| Crystal | Case | Theory | Remark | Result |
|---|---|---|---|---|
| a-SiO2 with a surface OH coverage of 4.1 per nm² | reaction [C6H4N3]* + Hf(NMe2)4 → NMe2* + [C6H4N3]Hf(NMe2)3 (Hf(NMe2)4 = tetrakis(dimethylamido)hafnium) at a full inhibitor layer of benzotriazole (bound by benzotriazole + OH* → C6H4N3* + H2O; 2.1 per nm²), less one molecule per cell,, simulation cell cross-section 1.45 nm² | r2SCAN+rVV10 | not checked against measurements; an unconfirmed saddle; one patch of a glass that a learned potential made; the reference layer relaxed to a lower form; the slab has a lower form | ETS relative to the separated reactants -0.70 eV; energy barrier with respect to the adsorbed state 0.26 eV |
| clean TiN(100) surface | reaction [C5H7O2]* + Hf(NMe2)4 → NMe2* + [C5H7O2]Hf(NMe2)3* (Hf(NMe2)4 = tetrakis(dimethylamido)hafnium) at a full inhibitor layer of acetylacetone (enol) (bound by Hacac → C5H7O2* + ½ H2; 3.4 per nm²), simulation cell cross-section 1.78 nm² | r2SCAN+rVV10 | not checked against measurements; from a constrained structure, not a true saddle | ETS relative to the separated reactants 2.91 eV |
| a-HfO2 with a surface OH coverage of 6.7 per nm² | reaction [CH3S]* + Hf(NMe2)4 → NMe2* + [CH3S]Hf(NMe2)3 (Hf(NMe2)4 = tetrakis(dimethylamido)hafnium) at a full inhibitor layer of methanethiol (bound by MeSH + OH* → CH3S* + H2O; 3.3 per nm²), less one molecule per cell,, simulation cell cross-section 1.19 nm² | ωB97M-V//r2SCAN+rVV10 | not checked against measurements; from a constrained structure, not a true saddle; one patch of a glass that a learned potential made; the products lie above the transition state | ETS relative to the separated reactants -0.80 eV |
| clean W(110) surface | reaction HfCp(NMe2)3 → Hf(C5H5)(NMe2)2* + NMe2* (HfCp(NMe2)3 = (cyclopentadienyl)tris(dimethylamido)hafnium) at a full inhibitor layer of 1-hexyne (bound by BuCCH → C6H9* + ½ H2; 5.4 per nm²), simulation cell cross-section 1.48 nm² | rev-vdW-DF2//r2SCAN+rVV10 | not checked against measurements; from a constrained structure, not a true saddle | ETS relative to the separated reactants 9.56 eV; energy barrier with respect to the adsorbed state 10.09 eV; ΔE‡ shift of the TS level by the inhibitor (inhibited − uninhibited, best site on each) 11.94 eV |
| clean Ru(0001) surface | reaction Mo(C6H6)2 → C12H11Mo* + H* (by C-H scission), simulation cell cross-section 1.01 nm² | RPBE//r2SCAN+rVV10 | r2SCAN+rVV10 missed its lab check on barriers; a structure isn't fully relaxed; crowded by its periodic images | ETS relative to the separated reactants -0.13 eV |
| clean Mo(110) surface | reaction MoO2Cl2 → MoO2Cl2* (between the inhibitors) at a full inhibitor layer of ethanethiol (bound by EtSH → C2H5S* + ½ H2; 5.9 per nm²), simulation cell cross-section 1.54 nm² | r2SCAN+rVV10 | not checked against measurements; the inhibitors move aside, over an unknown barrier; the top may be a constrained point on the way into the layer | ETS relative to the separated reactants -0.48 eV |
| clean Cu(111) surface | reaction HfCp(NMe2)3 → Hf(C5H5)(NMe2)2* + NMe2* (HfCp(NMe2)3 = (cyclopentadienyl)tris(dimethylamido)hafnium) at a full inhibitor layer of butyl(dimethylamino)dimethylsilane (bound by SiMe2(nBu)(NMe2) → SiC8H20N* + ½ H2; 1.3 per nm²), less one molecule per cell,, simulation cell cross-section 1.48 nm² | r2SCAN+rVV10 | not checked against measurements; the inhibitors move aside, over an unknown barrier | ETS relative to the separated reactants -0.38 eV; energy barrier with respect to the adsorbed state 0.90 eV; ΔE‡ shift of the TS level by the inhibitor (inhibited − uninhibited, best site on each) 0.39 eV; reaction energy with the products still adsorbed, referenced to the separated reactants -1.32 eV |
| a-Si3N4 surface bearing 4.3 NH2 groups and 4.3 NH groups per nm² | reaction [C4H10O3Si]H* + HfCp(NMe2)3 → [C4H10O3Si]Hf(C5H5)(NMe2)2* + HNMe2 (HfCp(NMe2)3 = (cyclopentadienyl)tris(dimethylamido)hafnium) at a full inhibitor layer of butyltrihydroxysilane (bound by Si(nBu)(OH)3 + NH2* → SiC4H11O3* + NH3; 3.4 per nm²), simulation cell cross-section 1.16 nm² | r2SCAN+rVV10 | not checked against measurements; an unconfirmed saddle; its edge-sharing tetrahedra may be unusually reactive; one patch of a glass that a learned potential made; the slab has a lower form | ETS relative to the separated reactants -0.13 eV; energy barrier with respect to the adsorbed state 0.60 eV |
| a-Al2O3 with a surface OH coverage of 7.2 per nm² | reaction O-[C2H5]* + MoO2Cl2 → O-MoOCl2(O[C2H5])* at a full inhibitor layer of iodoethane (bound by EtI + H* → C2H5* + HI; 4.5 per nm²), less one molecule per cell,, simulation cell cross-section 1.11 nm² | rev-vdW-DF2//r2SCAN+rVV10 | not checked against measurements; one patch of a glass that a learned potential made; the slab has a lower form | ETS relative to the separated reactants 1.57 eV; energy barrier with respect to the adsorbed state 2.41 eV; reaction energy with the products still adsorbed, referenced to the separated reactants -0.67 eV |
| m-ZrO2(-111) hydroxylated with 4.5 bridging OH nm⁻² | reaction [C5H7O2]* + MoO2Cl2 → Cl* + [C5H7O2]MoO2Cl* at a full inhibitor layer of acetylacetone (enol) (bound by Hacac + OH* → C5H7O2* + H2O; 3.0 per nm²), simulation cell cross-section 1.33 nm² | r2SCAN+rVV10 | not checked against measurements; an unconfirmed saddle | ETS relative to the separated reactants 0.14 eV; energy barrier with respect to the adsorbed state 1.01 eV |
| amorphous WO3 with 4.1 OH/nm² (model of the native oxide on W) | reaction Mo(C6H6)2 → C12H11Mo* + H* (by C-H scission), simulation cell cross-section 1.46 nm² | HSE06-D3(BJ)//r2SCAN+rVV10 | r2SCAN+rVV10 missed its lab check on barriers; a higher saddle may lie on the way; a lower path may exist; a structure isn't fully relaxed; its electronic state is in doubt; one patch of a glass that a learned potential made; the path was followed in a higher electronic state | ETS relative to the separated reactants 0.33 eV |
| wurtzite CoO(0001) with 5.7 bridging OH per nm² (a model of native cobalt oxide) | reaction HfCl4 → HfCl3* + Cl* at a full inhibitor layer of butanethiol (bound by BuSH + OH* → C4H9S* + H2O; 5.7 per nm²), less one molecule per cell,, simulation cell cross-section 1.40 nm² | optB88-vdW//r2SCAN+rVV10 | not checked against measurements; from a constrained structure, not a true saddle; the top may be a constrained point on the way into the layer; this method nearly closes the oxide's gap | ETS relative to the separated reactants 0.35 eV; ΔE‡ shift of the TS level by the inhibitor (inhibited − uninhibited, best site on each) 2.90 eV |